[Zn(C10H13N2O8)]⁻ dissolved in water, distorted octahedral, singlet, ligand bound by 2 amine N and 4 carboxyl O, protonated at carboxyl O; ligand, in any protonation state: ethylenediaminetetraacetate by B3LYP-D4/C-PCM with no outer waters → distance from the most positive H to its bonded O atom 0.977 Å, vibrational ZPE 655.2 kJ mol⁻¹, CN(Zn) 6
the gas-phase dissociation MnCp(CO)2(PF3)⁺ → MnCp(CO)(PF3)⁺ + CO by ωB97M-V//ωB97X-D3(BJ) (remark: not checked against measurements; far from the other functionals; the double hybrid and the other functionals disagree; a ground state's spin is unsure) → fragmentation energy at 0 K 1.08 eV
conversion of adsorbed BH3 to adsorbed BH2 plus adsorbed hydrogen on Rh(211) covered beforehand by 1.7 hfac per nm², 1.78 nm² cell, hfac: hexafluoroacetylacetonate by harmonic transition-state theory on RPBE//rev-vdW-DF2 (remark: the layer has a lower arrangement that the search missed; the search may have missed a lower arrangement of the layer) → lg(k_fwd/s⁻¹) at 200 °C 11.8, lg(k_fwd/s⁻¹) at 300 °C 12.2, lg(k_fwd/s⁻¹) at 400 °C 12.5, log10 of the reverse rate constant in s⁻¹ at 300 °C, per site at unit coverages 9.1
hydroxylated (0001) surface of α-Al2O3 at a bridging OH coverage of 15.3 nm⁻², band of the O-H stretch of hydrogen-bonded OH bonded to two Al and Hf (2 modes per cell) at the reacting site after the step O-H* + HfBr4 → O-HfBr3* + HBr, slab model with a cell area of 1.4 nm² by rev-vdW-DF2 (remark: such values missed their lab check in r2SCAN+rVV10; the product may have lower forms) → mean harmonic wavenumber weighted by IR intensity 3196 cm⁻¹
reaction Ni(EtCp)2* → Ni(cyclo[C(CHCH3)CHCHCHCH])(EtCp)* + H* on Al/Ni-terminated NiAl(110) precovered with 7.3 CH3 per nm², periodic surface cell of 1.64 square nanometres by optB88-vdW//rev-vdW-DF2 (remark: the same calculation in rev-vdW-DF2 missed its lab check on clean surfaces' barriers) → activation energy from the adsorbed reactant 1.14 eV, saddle-point energy with respect to the gaseous reactant 0.18 eV, transition-state energy relative to that on the clean surface, both referenced to the gas phase 0.36 eV
hydroxylated α-cristobalite SiO2(101) (single silanols, 4.9 OH/nm²), V atom (in C6H13O3V; bonded to 3 O, and to 2 O of the surface) of the adsorbed product of the step O-VO(OiPr)2* + H → O-VO(OiPr)(OCMe2)* + H2 (earlier: VO(OiPr)3 binds at O-H and loses OiPr as iPrOH), surface concentration Γ = 0.61 nm⁻² by r²SCAN+rVV10 (remark: the product may have lower forms) → V-O bond length (min) 1.59 Å, length of the longest vanadium–oxygen bond 2.05 Å, distance from V to the nearest surface O atom 1.88 Å, longest V–O(surf) bond length 2.28 Å, height z (z = 0 at the top heavy atom of the adsorbate-free surface) 1.1 Å
(110) surface of molybdenum, initially bare, with 3.6 nitrogen atoms added per square nanometer, recoil ejection of Mo from the surface, surface-normal outward recoil, Er = 11.49 eV, Mo with 10 Mo-Mo / 1 Mo-N bonds to the surface, 1.08 Å below the topmost atom, lateral cell 0.84 nm², 0 K, one trajectory by r²SCAN molecular dynamics → PE gain (t = 10.65 fs) 1.08 eV, PE gain (t = 22.99 fs) 2.28 eV, PE gain (t = 36.33 fs) 3.85 eV, PE gain (t = 48.32 fs) 4.68 eV, PE gain (t = 64.24 fs) 5.65 eV, PE gain (t = 81.08 fs) 7.04 eV
orthorhombic (Pca2_1) Hf0.5Zr0.5O2(111) ferroelectric capacitor with Ru(0001) electrodes at zero bias, 6 cation planes thick, ordered alloy, hcp Ru strained to fit the film, abrupt single-domain model, polarization counted from cubic fluorite, polarized from bottom to top, with one added O atom just above cation plane 4 from the bottom (by its place in the cubic fluorite), one per 45 Å², neutral cell, planes counted from the interface that the polarization points away from by r²SCAN+rVV10 (remark: not checked against measurements; the added atom left the layer that it was put in) → layer-averaged cation Bader charge (cation layer 1) 2.57 e, layer-averaged cation Bader charge (cation layer 2) 2.67 e, layer-averaged cation Bader charge (cation layer 3) 2.67 e, layer-averaged cation Bader charge (cation layer 4) 2.67 e, layer-averaged cation Bader charge (cation layer 5) 2.67 e, layer-averaged cation Bader charge (cation layer 6) 2.57 e
amorphous In-Ga-Zn oxide (In:Ga:Zn = 2:3:1), O atom (bonded to 2 In and 1 Ga; 2.94 Å from the defect) at interstitial H (charge -1; as a hydroxyl; nearest metals Ga at 2.1 Å, Ga at 2.3 Å, In at 2.4 Å, Zn at 2.7 Å and Zn at 3.2 Å) by HSE06 on r²SCAN geometries (remark: such values missed their lab check; a learned potential made the glass; the structure isn't a minimum in HSE06; metals trap two of the electrons, and in HSE06 such forms are almost never as stable as charge +1) → ¹⁷O quadrupole coupling constant (C_Q) 4.78 MHz
non-crystalline GeS2, reaction S-S + HBr → S-Br + H-S of one molecule with one S-S bond, single bond picked as typical, 2.06 Å, attacked S with S/Ge neighbour counts 1/1, leaving S with S/Ge counts 1/1, angle 102° to the bond by PBE0-D3(BJ) on r²SCAN+rVV10 geometries (remark: barely checked against measurements; a learned potential made the glass; probably about 0.2 eV too low, to judge by coupled cluster on molecules; the highest of 2 saddles; a higher saddle may lie on the way) → ETS (vs. free gas + empty glass) 1.21 eV, reaction barrier measured from the molecule's most stable state beside the bond 1.74 eV
planar-constrained layered hexagonal phase of Al0.75Sc0.25N with 8.33% of the cations replaced by Be and 8.33% of the anions by O, 0 GPa, Al32Sc12Be4N44O4 quasirandom supercell, single configuration by r²SCAN+rVV10 (remark: not checked against measurements) → lattice parameter a 3.349 Å, c-axis lattice constant 4.307 Å
β-Si3N4, phosphorus-magnesium pair (P_Si–Mg_Si), lowest-energy structure taken separately for each charge by HSE06 (remark: not checked against measurements) → hydrostatic strain-induced shift in formation energy for charge state q = -1 at ΔV/V = -1.5%, with EF at the valence band maximum 149 meV, hydrostatic strain-induced shift in formation energy for charge state q = -1 at ΔV/V = +1.5%, with EF at the valence band maximum -152 meV, change in defect formation energy at -2% biaxial strain in the (001) plane for charge state -1, with the Fermi level at the VBM 180 meV, change in defect formation energy at +2% biaxial strain in the (001) plane for charge state -1, with the Fermi level at the VBM -250 meV, E_form(ε = -1%) − E_form(ε = 0), uniaxial σ ∥ [100], q = -1, EF = EV, lowest-energy orientation 4 meV, E_form(ε = +1%) − E_form(ε = 0), uniaxial σ ∥ [100], q = -1, EF = EV, lowest-energy orientation -60 meV
gaseous Ru(CO)2(PF3), name: dicarbonyl(trifluorophosphine)ruthenium by binary-encounter-Bethe (BEB) theory on G0W0 levels//ωB97X-D3(BJ) (remark: not checked against measurements) → total ionization cross section at an incident electron energy of 50 eV 16.4 Å², total ionization cross section at an incident electron energy of 70 eV 18.1 Å², total ionization cross section at an incident electron energy of 100 eV 18.5 Å², total ionization cross section at an incident electron energy of 200 eV 15.9 Å², total ionization cross section at an incident electron energy of 500 eV 9.96 Å², total ionization cross section at an incident electron energy of 1000 eV 6.21 Å²
gas-phase ion-pair formation e⁻ + Ti(OMe)4(NHMe2) → Ti(OMe)3(NHMe2)⁺ + OCH3⁻ + e⁻ by r²SCAN-D4//ωB97X-D3(BJ) (remark: not checked against measurements) → thermochemical threshold at 0 K 7.11 eV
Cl:Si0.5Ge0.5(100)-(2×1) with both atoms of every dimer singly Cl-terminated, surface Cl atom (bonded to Hf of the adsorbate; level with the adsorbate-free surface's top heavy atom) beside reacted Hf(NMe2)4 (turned into C8H24ClHfN4 (with Cl from the slab, on Si)), surface concentration Γ = 0.82 nm⁻² by r²SCAN on r²SCAN+rVV10 geometries (remark: one random arrangement of the alloy; other products may be lower) → ground-state partial charge on Cl from Bader analysis -0.70 e, net Bader charge of the core-ionized chlorine atom, core-hole charge included -0.04 e
bare WC(0001), ending in W, ordered monolayer of the carboxylic acid C19H38O2 (R-COOH → RCOO* + ½ H2, R = octadecyl), 4.55 molecules per square nanometre, with 1 in the computational cell by rev-vdW-DF2 (remark: this kind of calculation missed its lab check; such tilts were far too large; a carboxylate has bent over, and binds through its carbon too) → tilt angle of the tails relative to the surface normal 38 degrees